Computed values

CaOHF [P2_13] by r2SCAN meta-GGA => formation enthalpy -2.82 eV per atom
infinite-layer FeSrO2 by r²SCAN+rVV10 => formation enthalpy -2.29 eV per atom
GaPtLi2 [P4_2/mmc], non-spin-polarized by r2SCAN meta-GGA => formation enthalpy -0.69 eV per atom
OsLaSi [P4/nmm] by r2SCAN meta-GGA => formation enthalpy -0.71 eV per atom
LiPd2H2 [Immm] by r2SCAN meta-GGA => formation enthalpy -0.25 eV per atom
MgSeS [Pmn2_1] by r²SCAN+rVV10 => formation enthalpy -1.02 eV per atom
Al2CO [Pna2_1] by r2SCAN meta-GGA => formation enthalpy -1.43 eV per atom
InAg6Li [Fm-3m] by DFT (PBEsol) => formation enthalpy -0.11 eV per atom
InTlS2 [I-42d] by r2SCAN meta-GGA => formation enthalpy -0.66 eV per atom
Pd2SrP2 [P4/mmm] by r2SCAN meta-GGA => formation enthalpy -0.89 eV per atom
Tl2Rb2I5Br3 [P4mm] by r2SCAN meta-GGA => formation enthalpy -0.94 eV per atom
MoTaIn2S4 [P-6m2] by rev-vdW-DF2 => formation enthalpy -0.79 eV per atom
Al2ZnAs4 [C2/c] by r2SCAN meta-GGA => formation enthalpy -0.41 eV per atom
ZrSc2N [P6_3/mmc] by r2SCAN meta-GGA => formation enthalpy -1.02 eV per atom
PtRhW [Pnma] by r2SCAN meta-GGA => formation enthalpy -0.32 eV per atom
InLu2H2 [I4/mmm] by r2SCAN meta-GGA => formation enthalpy -0.69 eV per atom
PtSn4-type Sn4Ir by r2SCAN meta-GGA => formation enthalpy -0.15 eV per atom
Lu2CsF7 [Cmmm] by r2SCAN meta-GGA => formation enthalpy -4.14 eV per atom
BN [P-6m2] by optB86b-vdW => formation enthalpy -1.33 eV per atom [expt.: BN (phase not stated): formation enthalpy -60.7 kcal/mol (powder, 298 K, combustion calorimetry)]
Ta2ScTbO8 [C2] by DFT (PBEsol) => formation enthalpy -3.26 eV per atom
LiIrPtGa [F-43m] by DFT (PBEsol) => formation enthalpy -0.54 eV per atom
NdRbO2 [Fd-3m], non-spin-polarized by r²SCAN+rVV10 => formation enthalpy -2.80 eV per atom
TlPaO4 [P-4m2] by DFT (PBEsol) => formation enthalpy -2.37 eV per atom
VPdS2 [P6_3/mmc] by r2SCAN meta-GGA => formation enthalpy -0.83 eV per atom